crystal & symmetry & case & method & result \\
\hline
triclinic Ni₇PtSi₈ & P-1 & arsenic dissolved at low concentration & r2SCAN meta-GGA & heat of solution of As 0.37 eV; heat of solution of As at saturation 0.71 eV; change of volume by one atom of As 3.5 Å³ \\
orthorhombic FeCo₂B & Pnma & arsenic dissolved at low concentration & r2SCAN meta-GGA & heat of solution of As 1.42 eV; heat of solution of As at saturation 1.83 eV; change of volume by one atom of As 10.9 Å³ \\
cubic NbGe & P2₁3 & arsenic dissolved at low concentration & DFT (PBEsol) & heat of solution of As -0.98 eV; heat of solution of As at saturation -0.16 eV; change of volume by one atom of As -0.7 Å³ \\
orthorhombic CuSi & Immm & arsenic dissolved at low concentration & r2SCAN meta-GGA & heat of solution of As 0.28 eV; heat of solution of As at saturation 0.53 eV; change of volume by one atom of As 4.4 Å³ \\
MnFe6Co5 & Cmmm & dilute As solute & r2SCAN meta-GGA & heat of solution of As 0.06 eV; heat of solution of As at saturation 0.93 eV; change of volume by one atom of As 2.4 Å³ \\
Fe5Co4Ge & C2/m & dilute As solute & r2SCAN meta-GGA & heat of solution of As 0.22 eV; heat of solution of As at saturation 0.48 eV; change of volume by one atom of As 0.6 Å³ \\
tetragonal Zr₃Si₂ & P4/mbm & arsenic dissolved at low concentration & r2SCAN meta-GGA & heat of solution of As -2.50 eV; heat of solution of As at saturation 0.02 eV; change of volume by one atom of As 1.0 Å³ \\
LaMnSi2 & Cmcm & dilute As solute & r2SCAN meta-GGA & heat of solution of As -0.80 eV; heat of solution of As at saturation 1.22 eV; change of volume by one atom of As 3.9 Å³; excess of the heat at saturation over that from the element 2.02 eV \\
cubic Co₁₀GeB₃ & Fm-3m & arsenic dissolved at low concentration & r2SCAN meta-GGA & heat of solution of As -0.13 eV; heat of solution of As at saturation 0.33 eV; change of volume by one atom of As 0.1 Å³ \\
orthorhombic MoPt₃Si₄ & Pnma & arsenic dissolved at low concentration & r2SCAN meta-GGA & heat of solution of As 0.40 eV; heat of solution of As at saturation 0.83 eV; change of volume by one atom of As 2.8 Å³ \\
tetragonal Co₆AlSi & P4/mmm & arsenic dissolved at low concentration & r2SCAN meta-GGA & heat of solution of As -0.08 eV; heat of solution of As at saturation 0.34 eV; change of volume by one atom of As 1.2 Å³ \\
tetragonal V₂FeB₂ & P4/mbm & arsenic dissolved at low concentration & r2SCAN meta-GGA & heat of solution of As 1.28 eV; heat of solution of As at saturation 1.96 eV; change of volume by one atom of As 10.9 Å³ \\
hexagonal Ti₄AgC₃ & P6₃/mmc & arsenic dissolved at low concentration & r2SCAN meta-GGA & heat of solution of As -1.46 eV; heat of solution of As at saturation 0.98 eV; change of volume by one atom of As -2.1 Å³ \\
orthorhombic TiFeGe₂ & Pbam & arsenic dissolved at low concentration & r2SCAN meta-GGA & heat of solution of As -0.32 eV; heat of solution of As at saturation 0.36 eV; change of volume by one atom of As 0.6 Å³ \\
C49 HfSi₂ & Cmcm & arsenic dissolved at low concentration & r2SCAN meta-GGA & heat of solution of As 0.27 eV; heat of solution of As at saturation 0.86 eV; change of volume by one atom of As 3.7 Å³ \\